DFT results

Task: estimate the r2SCAN+D3(BJ) result for a substitutional Hf impurity at the Ta site in CsB2TaO6 (Pmn2_1) (1 out of 4).
Answer: cell spin magnetic moment 1 Bohr magnetons and largest local magnetic moment (spin contribution) 0.757 Bohr magnetons

Task: estimate the r2SCAN meta-GGA result for a neutral Sc-site vacancy (next to 4 Au and 4 Pt) in intermetallic Sc4PtAu3 (Pmmm) (supercell of 32 atoms).
Answer: density of states N(E) averaged over approximately EF ± 0.4 eV 0.650 states/eV per atom

Task: estimate the HSE06 hybrid DFT result for Nb6CN5 (P-6m2).
Answer: density of states N(E) averaged over approximately EF ± 0.4 eV 0.223 states/eV per atom

Task: estimate the DFT (PBEsol) result for Y2GeSb (Cmcm) (remark: without LO-TO splitting).
Answer: top zone-centre optical mode 208 cm-1

Task: estimate the PBEsol+DMFT result for the hafnium molybdenum tungsten silicide Hf4MoWSi4 (P4/m).
Answer: computed E_gap 0.00 eV

Task: estimate the HSE06 hybrid DFT result for the (110) surface of TiTaPtAl3 (Amm2) (8.2 Å film) (remark: doubtful: it includes the strain energy of another functional's geometry).
Answer: specific surface energy 2.21 J m-2

Task: estimate the HSE06 hybrid DFT result for intermetallic Pd5Sn (R32) (remark: doubtful: it includes the strain energy of another functional's geometry).
Answer: E_f -0.48 eV per atom

Task: estimate the HSE12s result for the (10-10) facet of intermetallic Ag5Cu (P-3m1) (d_slab = 12.3 Å) (remark: doubtful: it includes the strain energy of another functional's geometry).
Answer: specific surface energy 0.82 J m-2

Q: What does HSEsol give for the (0 1 0) facet of intermetallic Sc6Au5Ag (Cmmm) (d_slab = 21.5 Å)?
A: The computed E_gap is 0.00 eV.

Task: estimate the r2SCAN meta-GGA result for the silver bismuth aluminum sulfide Ag2BiAlS4 (Pmn2_1).
Answer: cell parameter a 8.925 angstrom, b lattice parameter 6.719 angstrom and c 6.372 angstrom

Task: estimate the DFT-LDA result for a neutral N-site vacancy in nickel nitride Ni3N (P6_322) (supercell of 24 atoms).
Answer: density of states N(E) averaged over approximately EF ± 0.4 eV 1.013 states/eV per atom

Q: What does optPBE-vdW give for a neutral Cu vacancy in CsCuCdSe2 (C2/m) (30-atom cell)?
A: The computed largest Eg near the Fermi energy is 1.715 eV and the computed occupied-unoccupied gap is 0.000 eV.

Q: What does DFT (PBEsol) give for the (1 0 0) facet of In5PAs2Sb2 (I-4m2) (d_slab = 6.6 Å)?
A: The electron affinity (EA) is 4.55 eV.

Q: What does MACE-MPA-0 (machine-learned potential) give for HgZn4STe4 (Imm2)?
A: The B0 is 45 GPa.

Q: What does DFT (PBEsol) give for the (1 0 0) facet of intermetallic LaIrAuGa2 (P4/nmm) (d_slab = 4.3 Å)?
A: The work function φ is 3.26 eV.

Task: estimate the r2SCAN meta-GGA result for a substitutional Zn impurity at the In site in CaInB2O6 (R-3) (1 out of 4).
Answer: ΔE_sub 2.91 eV

Task: estimate the r2SCAN meta-GGA result for the (1 0 0) facet of intermetallic PtNi3 (I4/mmm) (d_slab = 7.2 Å).
Answer: mean NN distance 2.493 angstrom, height difference between the highest and lowest nuclei in the film 5.414 angstrom and separation of the closest pair of atoms 2.462 angstrom

Q: What does HSE06 hybrid DFT give for Ga6N5Sb (Pm)?
A: The density of states N(E) averaged over approximately EF ± 0.4 eV is 0.085 states/eV per atom.

Q: What does DFT (PBEsol) give for MgAl2Se2S2 (C2)?
A: The electron effective mass is 0.22 m0.

Task: estimate the DFT-LDA result for a substitutional Co impurity at the Pd site (site 1 of 4) in keithconnite (Pd20Te7) (1 out of 20).
Answer: density of states N(E) averaged over approximately EF ± 0.4 eV 0.559 states/eV per atom, DOS spin polarization near EF -19.21 %, cell spin magnetic moment 1.611 Bohr magnetons and largest local magnetic moment (spin contribution) 1.471 Bohr magnetons

Q: What does HISS give for the (100) surface of FeCoHfSi2 (I-4m2) (5.6 Å film)?
A: The density of states N(E) averaged over approximately EF ± 0.2 eV is 0.342 states/eV per atom.

Q: What does PET-MAD-S 1.6 (machine-learned potential) give for the magnesium zinc silver fluoride MgZn3Ag2F10 (Cm)?
A: The E_f is -2.46 eV per atom.

Q: What does DFT-LDA give for the (0 0 1) facet of cotunnite PbCl2 (Pnma) (d_slab = 14.9 Å) (remark: doubtful: it includes the strain energy of another functional's geometry)?
A: The specific surface energy is 0.45 J m-2.

Task: estimate the HSE06 hybrid DFT result for a neutral Cl-on-Se antisite defect in a sheet of ScSeCl (supercell of 36 atoms).
Answer: computed largest Eg near the Fermi energy 2.409 eV and computed occupied-unoccupied gap 0.000 eV

Task: estimate the HSE06 hybrid DFT result for the hafnium indium gallium nitride Hf4InGaN2 (P-6m2).
Answer: computed E_gap 0.00 eV

Q: What does r2SCAN+D3(BJ) give for MgHgS2 (R-3m)?
A: The electron effective mass is 0.30 m0.

Task: estimate the HSE06 hybrid DFT result for a substitutional Na impurity at the In site in wolframite-type InVO4 (1 out of 4) (remark: doubtful: a hybrid seldom loses a moment, so this one has probably kept a false state from its start).
Answer: computed largest Eg near the Fermi energy 2.098 eV, computed occupied-unoccupied gap 1.406 eV, cell spin magnetic moment 0.000 Bohr magnetons and largest local magnetic moment (spin contribution) 0.003 Bohr magnetons

Q: What does SCAN+rVV10 give for a neutral Pt-site vacancy in intermetallic ScRhPtZn (F-43m) (32-atom host supercell, chemical potentials taken from the elemental phases) (remark: doubtful: it includes the strain energy of another functional's geometry)?
A: The E_form is 2.42 eV.

Q: What does optB86b-vdW give for a substitutional Mg impurity at the Ti site in hexagonal ZnTiO3 (1 out of 8)?
A: The cell spin magnetic moment is 1.995 Bohr magnetons and the largest local magnetic moment (spin contribution) is 0.170 Bohr magnetons.

Q: What does PET-MAD-S 1.6 (machine-learned potential) give for a neutral Te-on-S antisite defect in Cd2STe (I-42d) (40-atom host supercell, chemical potentials taken from the elemental phases)?
A: The E_form is 0.56 eV.

Q: What does MS1 give for the (100) surface of AgPb2ClBr4 (C2/m) (5.9 Å film)?
A: The computed E_gap is 2.34 eV.

Q: What does r2SCAN meta-GGA give for the (11-20) facet of cadmium zinc selenide Cd2ZnSe3 (P3m1) (d_slab = 4.2 Å)?
A: The electron affinity (EA) is 3.60 eV.